Computed values

optB88-vdW//rev-vdW-DF2 gives the reaction IrO(CH2CHCHCH2)* → IrO* + CH2CHCHCH2* on Ir(100) (remark: this method puts whole depositions too far uphill) a reaction energy (each species adsorbed separately) of -1.11 eV.
rev-vdW-DF2 gives SiH$_3$F* scission to SiH$_2$F* + H* on Si-terminated ZrSi$_2$ (021) (axis convention c < a < b) (remark: not checked against measurements) a reaction energy (each species adsorbed separately) of -1.14 eV.
PBE0-D3(BJ) on r²SCAN+rVV10 geometries gives the reaction Hf-O + H2O → Hf-OH + H-O of one molecule with one Hf-O bond in a-La$_2$Hf$_2$O$_7$ (one representative 2.27 Å bond forming angles of 90°, 97° and 171° at O, with 6 O ligands on the attacked Hf and 2 Hf and 2 La on the leaving O) (remark: the same calculation in r2SCAN+rVV10 missed its lab check on reaction energies; a learned potential made the glass; other bonds change too; the search is unsure in glasses with a metal; the molecule falls apart with no barrier; the energy may include a settling of the glass) a reaction energy (from the free gas and the empty glass, negative if favourable) of -0.64 eV.
RPBE//r²SCAN+rVV10 gives the reaction CCTBA → CO* + C11H10Co2O5* (dissociative adsorption) on unpassivated TiN(100) surface (in-plane supercell area 1.16 nm²) (remark: not checked against measurements) a reaction energy (from the separated reactants to the product) of 0.42 eV and a reaction energy (from the separated reactants to the product, at the best site found) of 0.16 eV.